Calculated properties

With DFT (r2SCAN), we obtain for calcite-type chromium borate (temperature: 300) a four-phonon (4ph) share of scattering among the phonons responsible for heat transport at 300 K from the Peierls–Boltzmann equation in r2SCAN of 2.0 % and a phonon mean-free-path at a normalised accumulated thermal conductivity of 0.5 at 300 K (Peierls–Boltzmann equation, r²SCAN) of 74.9 nm.

With r²SCAN+rVV10, we obtain for CsCdInSb2 (P3m1) a shear modulus μ of 14.1 GPa and a Young's modulus (Y) of 36.4 GPa.

Calculations on half-Heusler yttrium palladium bismuthide with DFT (r2SCAN) yield a formation energy of -1.05 eV per atom.

Calculations on Sc6O5N (C2/m) with DFT (r2SCAN) yield a formation energy of -3.01 eV per atom.

Calculations on a (010)-oriented Mg6Pd3Sn surface (Cmmm) with DFT (r2SCAN) yield an E_surf of 0.65 J/m^2.

With DFT (r2SCAN), we obtain for MnSiP5 (P-1) (remark: without LO-TO splitting) an ω_max(Γ) of 537 cm^-1.

Calculations on ZnMoN2 (P63mc) with r²SCANh yield a low-frequency dielectric constant of 18.8.

Calculations on LaB2C2 (P4/mbm) with DFT (r2SCAN) yield a minimum principal-axis plasma energy ħω_p,min of 3.60 eV, an intermediate principal plasma energy normalized to the largest of 1, a solar absorptance of a flat surface of 56 %, a T_vis (daylight, 10 nm thick film) of 61 %, a LSPR quality factor −ε′/ε″ (λ = 633 nm) of 0.00 and an optical reflectivity at a wavelength of 633 nm of 26 %.